crystal & functional & remark & segregation energy from the same defect in bulk TaN (negative if bound) [eV] \\
\hline
in-plane diffusion of the Ta vacancy within the (10-13) twin boundary in WC-type TaN & RPBE & not checked against measurements & -1.06 \\